DFT results

Calculations on Ruddlesden–Popper Cd₂K₃F₇ in I4/mmm with r²SCAN yield a valence-band separation Ev1 − Ev2 of 0.00 eV.